Simulation summary

When Mo transport along the (10-13)/[1-210] symmetric tilt grain boundary in hexagonal close-packed Ru is calculated with DFT-PBEsol (remark: the same calculation in r2SCAN missed its lab check), the segregation energy from its most stable site in bulk Ru (negative if bound) is -0.28 eV.